First-principles data

At the r2SCAN meta-GGA level, DyMn₆Ge₆ in P6/mmm, no. 191 (remark: metallic, and in good metals electrons carry most of the heat) shows a bulk over shear modulus of 1.38, a longitudinal sound speed of 5.69 km/s, a transverse sound speed of 3.46 km/s, a mean sound speed of 3.82 km/s, a Debye temperature of 466 K and a minimum lattice thermal conductivity of 1.2 W/(m K).